DFT results

TASK gives a Si vacancy with added H near the interface of SiO2 on Si0.75Ge0.25(001) strained to Si (3.5 Å deep in Si0.75Ge0.25, measured from interface 1) (remark: one site in one model; shallow levels aren't counted; a nearby site is lower; the defect moves or rebonds away from this site) an equilibrium charge state with EF = E_VBM of Si0.75Ge0.25 of 0.00 e and a stable defect charge state at EF = EC of Si0.75Ge0.25 of -1 e.